When P2NH3S2 (space group P1) is calculated with r2SCAN+D4, the volume is 16.7 Å³ per atom.